A Zn atom (bonded to 4 O at 1.89 to 2.02 Å) in a-InGaZnO4 cooled at a rate of 3 × 10¹² K/s (melt-quench model no. 1, without defects) was studied in HSE06 on r2SCAN geometries (remark: such values missed their lab check; a learned potential made the glass), where its ⁶⁷Zn quadrupole coupling constant (C_Q) equals -12.6 MHz. The reaction [C5H8N2]H* + RuO4 → [C5H8N2]ORuO2(OH)* at a full inhibitor layer of 1,3-dimethylimidazol-2-ylidene (bound by IMe + H* → C5H9N2*; 0.7 per nm²) on a-SiO2 with an OH site density of 4.1 sites/nm² (A = 1.45 nm² per cell) was studied in rev-vdW-DF2//r2SCAN+rVV10 (remark: not checked against measurements; one patch of a glass that a learned potential made; the slab has a lower form), where its saddle-point energy relative to the isolated reactants equals 0.56 eV, its transition-state energy relative to the adsorbed state equals 1.08 eV and its ΔE, separated reactants → adsorbed products equals -1.45 eV.